First-principles data

compound & symmetry & method & result \\
\hline
Ta2MoAu & P4/mmm & r2SCAN & interband ε_2 at 0.5 eV 51; interband ε_2 at 0.75 eV 37; interband ε_2 at 1 eV 29; interband ε_2 at 1.25 eV 25; interband ε_2 at 1.5 eV 19; interband ε_2 at 2 eV 21 \\
SrSnS3 & R-3 & r2SCAN+rVV10 & minimum Sn–S interatomic distance 2.56 angstrom; minimum Sr–S interatomic distance 2.89 angstrom \\
CoIr2Pd & R-3m & r2SCAN & ⟨V_Bader⟩(Co) 10.0 Å³; ⟨V_Bader⟩(Ir) 15.5 Å³; ⟨V_Bader⟩(Pd) 13.7 Å³ \\
Sr2Mg6Au3 & P-62m & r2SCAN & V_zz at the Sr nucleus -1.23 ×10²¹ V/m²; electric field gradient asymmetry η at the strontium nucleus 0.00; absolute value of eQV_zz/h at the strontium nucleus 9.10 MHz; maximum strontium nuclear quadrupole resonance (NQR) frequency 1.52 MHz \\
NaAgMnBr6 & P312 & r2SCAN+U+rVV10 & minimum Mn–Br interatomic distance 2.63 angstrom; minimum Ag–Br interatomic distance 2.67 angstrom; minimum Na–Br interatomic distance 2.95 angstrom \\
CsLiMnCl4 & P2_1/m & r2SCAN+U+rVV10 & CBM effective mass 3.90 m_0 \\
LaZn5 & P6/mmm & r2SCAN & nearest-neighbour spacing d(Zn–Zn) 2.62 angstrom; minimum La–Zn interatomic distance 3.13 angstrom \\
ZrRh2IrB & P4/mmm & r2SCAN & Zr 4d electron count per atom (filled states) 2.7; occupied Zr 4d band center relative to the Fermi level -3.68 eV; Rh 4d electron count per atom (filled states) 8.3; occupied Rh 4d band center relative to the Fermi level -3.45 eV; Ir 5d electron count per atom (filled states) 8.0; occupied Ir 5d band center relative to the Fermi level -3.81 eV \\